DFT results

WRhB [Cmcm] | r2SCAN | mean Bader basin volume (W): 12.6 Å³ | mean Bader basin volume (Rh): 14.8 Å³ | mean Bader basin volume (B): 7.3 Å³
Ca2Ni3AlAs4 [P-4m2] | r2SCAN | mean Bader basin volume (Ca): 13.2 Å³ | mean Bader basin volume (Ni): 14.4 Å³ | mean Bader basin volume (Al): 7.5 Å³ | mean Bader basin volume (As): 22.9 Å³
BaCuScS3 [Cmcm] | r2SCAN | mean Bader basin volume (Ba): 25.2 Å³ | mean Bader basin volume (Cu): 12.6 Å³ | mean Bader basin volume (Sc): 10.2 Å³ | mean Bader basin volume (S): 26.8 Å³
K2TlRuCl6 [P-1] | r²SCAN+rVV10 | mean Bader basin volume (K): 22.5 Å³ | mean Bader basin volume (Tl): 30.3 Å³ | mean Bader basin volume (Ru): 13.5 Å³ | mean Bader basin volume (Cl): 30.8 Å³
Ca3Pd7Ag2 [R-3m] | r2SCAN | mean Bader basin volume (Ca): 13.9 Å³ | mean Bader basin volume (Pd): 20.9 Å³ | mean Bader basin volume (Ag): 19.1 Å³
Sr2BiOsO6 [C2/m] | r2SCAN | mean Bader basin volume (Sr): 16.9 Å³ | mean Bader basin volume (Bi): 16.8 Å³ | mean Bader basin volume (Os): 10.8 Å³ | mean Bader basin volume (O): 13.8 Å³
Ti2TeS3 [Pm] | r²SCAN+rVV10 | mean Bader basin volume (Ti): 9.2 Å³ | mean Bader basin volume (Te): 33.5 Å³ | mean Bader basin volume (S): 26.2 Å³
C8H6AgN3 [P21/c] | r²SCAN+rVV10 | mean Bader basin volume (Ag): 22.3 Å³ | mean Bader basin volume (C): 9.7 Å³ | mean Bader basin volume (N): 13.4 Å³ | mean Bader basin volume (H): 6.3 Å³
BaPdSn2 [Cmcm] | r2SCAN | mean Bader basin volume (Ba): 27.8 Å³ | mean Bader basin volume (Pd): 24.5 Å³ | mean Bader basin volume (Sn): 30.0 Å³
YMg2Pd3 [P4/mmm] | r2SCAN | mean Bader basin volume (Y): 14.8 Å³ | mean Bader basin volume (Mg): 5.8 Å³ | mean Bader basin volume (Pd): 26.6 Å³
ZrPoS [P3m1] | r²SCAN+rVV10 | mean Bader basin volume (Zr): 14.3 Å³ | mean Bader basin volume (Po): 39.4 Å³ | mean Bader basin volume (S): 29.8 Å³
Na3Sr2RuO6 [C2/m] | r2SCAN | mean Bader basin volume (Na): 8.8 Å³ | mean Bader basin volume (Sr): 16.6 Å³ | mean Bader basin volume (Ru): 10.3 Å³ | mean Bader basin volume (O): 16.3 Å³
InGa2Sn2 [P4/mbm] | r2SCAN | mean Bader basin volume (In): 27.3 Å³ | mean Bader basin volume (Ga): 20.4 Å³ | mean Bader basin volume (Sn): 26.0 Å³
Mg3CrH7 [Cmcm] | r2SCAN | mean Bader basin volume (Mg): 6.0 Å³ | mean Bader basin volume (Cr): 12.2 Å³ | mean Bader basin volume (H): 10.1 Å³
MgCr3(SO4)6 [R3] | r²SCAN+U | mean Bader basin volume (Mg): 4.6 Å³ | mean Bader basin volume (Cr): 7.4 Å³ | mean Bader basin volume (S): 3.4 Å³ | mean Bader basin volume (O): 15.1 Å³
Y2ScGa6 [P6/mmm] | r2SCAN | mean Bader basin volume (Y): 16.6 Å³ | mean Bader basin volume (Sc): 13.3 Å³ | mean Bader basin volume (Ga): 22.4 Å³
YCo2Zn9 [I41/amd] | r2SCAN | mean Bader basin volume (Y): 16.6 Å³ | mean Bader basin volume (Co): 13.8 Å³ | mean Bader basin volume (Zn): 14.7 Å³
silica [C2221] | r2SCAN | mean Bader basin volume (Si): 2.7 Å³ | mean Bader basin volume (O): 19.0 Å³
Ba3Ag2Sn9 [Immm] | r2SCAN | mean Bader basin volume (Ba): 29.0 Å³ | mean Bader basin volume (Ag): 23.1 Å³ | mean Bader basin volume (Sn): 32.2 Å³
Na2YWO4(PO4) [Ibca] | r2SCAN | mean Bader basin volume (Na): 9.9 Å³ | mean Bader basin volume (Y): 11.7 Å³ | mean Bader basin volume (W): 11.8 Å³ | mean Bader basin volume (P): 2.7 Å³ | mean Bader basin volume (O): 17.5 Å³
SrAu5Sb2 [Immm] | r2SCAN | mean Bader basin volume (Sr): 19.9 Å³ | mean Bader basin volume (Au): 23.4 Å³ | mean Bader basin volume (Sb): 23.8 Å³
Hg2AlSbCl4 [Pbcn] | r²SCAN+rVV10 | mean Bader basin volume (Hg): 30.5 Å³ | mean Bader basin volume (Al): 4.5 Å³ | mean Bader basin volume (Sb): 30.1 Å³ | mean Bader basin volume (Cl): 33.8 Å³
Sc5Co2In4 [Pbam] | r2SCAN | mean Bader basin volume (Sc): 12.3 Å³ | mean Bader basin volume (Co): 20.7 Å³ | mean Bader basin volume (In): 28.5 Å³
Mn2CrV3(PO4)6 [P1] | r²SCAN+U | mean Bader basin volume (Mn): 11.5 Å³ | mean Bader basin volume (Cr): 7.6 Å³ | mean Bader basin volume (V): 7.1 Å³ | mean Bader basin volume (P): 2.8 Å³ | mean Bader basin volume (O): 15.1 Å³